Simulation summary

Calculations on Nb₅Cr₄Ru (P4/mmm) with r2SCAN yield a bulk modulus of 199 GPa.
With r2SCAN, we obtain for CoNiIr (Imm2) a bulk modulus of 240 GPa.